r2SCAN meta-GGA predicts that O2 Pu2 Se1 in P-3m1, trigonal has a net spin moment of 2.00 Bohr magnetons per atom. r2SCAN meta-GGA predicts that BaCa2RhO5 in Immm has a net spin moment of 0.00 Bohr magnetons per atom. r2SCAN meta-GGA gives As4 Co4 Sc3 in Immm, orthorhombic a net spin moment of 0.00 Bohr magnetons per atom. r2SCAN meta-GGA predicts that In1 Pd2 Sr2 in Immm, orthorhombic has a net spin moment of 0.07 Bohr magnetons per atom. r2SCAN meta-GGA predicts that Si2 V2 Y1 in I4/mmm, tetragonal has a net spin moment of 0.00 Bohr magnetons per atom. r2SCAN+U predicts that Ca3FeScSi3O12 in Ia-3 has a net spin moment of 0.00 Bohr magnetons per atom. r2SCAN+U+rVV10 gives Cl6 Co1 Rb1 V1 in C2, monoclinic a net spin moment of 0.11 Bohr magnetons per atom. r2SCAN meta-GGA predicts that Eu1 K1 O8 W2 in C2/c, monoclinic has a net spin moment of 0.00 Bohr magnetons per atom. r2SCAN meta-GGA predicts that Ir1 Mg1 Ni14 in Amm2, orthorhombic has a net spin moment of 0.62 Bohr magnetons per atom. r2SCAN meta-GGA gives Au2 La1 O4 in I41/a, tetragonal a net spin moment of 0.00 Bohr magnetons per atom. r2SCAN meta-GGA gives O1 P1 Pu1 Zn1 in R-3m, rhombohedral a net spin moment of 0.00 Bohr magnetons per atom. r2SCAN+U gives F1 Li1 Mn1 O4 P1 in P-1, triclinic a net spin moment of 0.00 Bohr magnetons per atom. r2SCAN+U+rVV10 predicts that Br1 Cl4 Co1 Fe1 in C2/m, monoclinic has a net spin moment of 0.00 Bohr magnetons per atom. r2SCAN meta-GGA predicts that Sb1 Ti1 Y1 in P4/nmm, tetragonal has a net spin moment of 0.00 Bohr magnetons per atom. r2SCAN meta-GGA gives Ru1 Sb2 Ti6 in P-62m, hexagonal a net spin moment of 0.00 Bohr magnetons per atom. r2SCAN meta-GGA predicts that Nb14 Pt1 Ti1 in Cmmm, orthorhombic has a net spin moment of 0.09 Bohr magnetons per atom. r2SCAN meta-GGA gives Cd1 O8 Sr1 Tc2 in I-4, tetragonal a net spin moment of 0.00 Bohr magnetons per atom. r2SCAN meta-GGA gives Ba3 O9 Pd2 Sc1 in P-3m1, trigonal a net spin moment of 0.07 Bohr magnetons per atom. r2SCAN+rVV10 gives Cl12 La7 Mn1 in R-3, rhombohedral a net spin moment of 0.00 Bohr magnetons per atom. r2SCAN meta-GGA gives Am1 Ba2 Np1 O6 in Fm-3m, cubic a net spin moment of 0.00 Bohr magnetons per atom. r2SCAN+U predicts that Sr4CoSbO8 in Cmmm has a net spin moment of 0.00 Bohr magnetons per atom. r2SCAN+U predicts that AgCd2PuO6 in R3 has a net spin moment of 0.00 Bohr magnetons per atom. r2SCAN meta-GGA predicts that O6 Pd1 Pt1 Te1 in P-31c, trigonal has a net spin moment of 0.00 Bohr magnetons per atom. r2SCAN+U+rVV10 predicts that Ca3 Cl16 Mn5 in Cm, monoclinic has a net spin moment of 0.21 Bohr magnetons per atom. r2SCAN meta-GGA predicts that Cd1 Cs2 F6 Rb1 in Fm-3m, cubic has a net spin moment of 0.10 Bohr magnetons per atom. r2SCAN meta-GGA predicts that Mo1 Ni2 Pd6 in C2/m, monoclinic has a net spin moment of 0.00 Bohr magnetons per atom. r2SCAN+U+rVV10 gives Cl2 H2 Mg1 Mn1 O2 in P3m1, trigonal a net spin moment of 0.00 Bohr magnetons per atom. r2SCAN meta-GGA gives Li2 Na1 Np1 S4 in I-4m2, tetragonal a net spin moment of 0.00 Bohr magnetons per atom. r2SCAN meta-GGA predicts that Ca2 Ga4 Mn1 Pt3 in P-4m2, tetragonal has a net spin moment of 0.00 Bohr magnetons per atom. r2SCAN meta-GGA gives Sc1 Se1 in P63/mmc, hexagonal a net spin moment of 0.00 Bohr magnetons per atom. r2SCAN meta-GGA gives Zr6PdAu5 in C2/m a net spin moment of 0.00 Bohr magnetons per atom. r2SCAN meta-GGA gives Ce1 Co1 H1 P1 in P4/nmm, tetragonal a net spin moment of 0.03 Bohr magnetons per atom.